Computed values

Y5ON4 in Immm by r²SCAN => optical dielectric constant (real part, 633 nm) 1.7, imaginary permittivity ε″ at 633 nm 0.40
Cr3Ge in Pm-3n by r²SCAN => number of electrons in occupied 3d states per Cr atom 5.2, occupied Cr 3d band centre relative to EF -2.46 eV, number of electrons in occupied 4s states per Ge atom 1.3, occupied Ge 4s band centre relative to EF -10.28 eV, number of electrons in occupied 4p states per Ge atom 3.2, occupied Ge 4p band centre relative to EF -4.39 eV
columbium (Nb) in Cccm by r²SCAN (remark: metallic, and in good metals electrons carry most of the heat) => electronic thermal conductivity κe at room temperature estimated using the Wiedemann-Franz law 20 W/(m K), Pugh ratio (K/G) 6.70, longitudinal elastic wave velocity (vl) 4.95 km/s, transverse elastic wave velocity vt 1.75 km/s, average speed of sound 1.98 km/s, Debye characteristic temperature 223 K, κL,min 0.67 W/(m K); vs observed: Nb (Im-3m): longitudinal speed of sound = 4.92 km/s (polycrystal, 293 K), transverse speed of sound = 2092 m/s (293 K); Nb (phase not stated): Debye temperature = 275 K (mostly from low-temperature calorimetry)
Y6BiP3Se2 in C2/m by r²SCAN => plasma energy 3.73 eV, root-mean-square Fermi velocity 6.49 ×10⁵ m/s, ρ0λ product 24.1 ×10⁻¹⁶ Ω m², smallest principal plasma frequency 3.21 eV, largest principal value of ωp 4.00 eV, best-axis ρλ 20.6 ×10⁻¹⁶ Ω m²
Mg2Pt5In in Pbam by r²SCAN => N(EF) including spin-orbit coupling 0.36 per eV per atom
SrPd5Sb2 in Immm by r²SCAN => DOS at EF 0.53 per eV per atom
ordered Sr0.5Ca0.5HfO3 in Imm2 by r2SCAN with spin–orbit coupling => spin splitting ΔEVB 0.00 meV, spin-splitting parameter α of the valence band 0.06 eV Å, spin splitting of the conduction band 0.00 meV, coefficient α of the linear-in-k spin splitting in the conduction band 0.15 eV Å
Er7Au2Te2 in C2/m by r²SCAN => net magnetic moment excluding 4f moments 1 μB per formula unit, magnetization excluding 4f moments 0.039 T, degree of spin polarisation at the Fermi energy in per cent (4f moments omitted) 9
Sc2Ni2Rh4C in I4/mmm by r²SCAN => formation enthalpy -0.63 eV per atom
HoFe2Ge2 in I4/mmm by r²SCAN => optical dielectric constant (real part, 633 nm) -0.84, imaginary permittivity ε″ at 633 nm 16
Sc2Pd5In in Pbam by r²SCAN => mean Sc Bader volume 10.2 Å^3, mean Pd Bader volume 19.0 Å^3, mean In Bader volume 17.1 Å^3
Tl3Y2BiSe6 in C2/m by r2SCAN+rVV10 => electron effective mass m* 0.26 m_0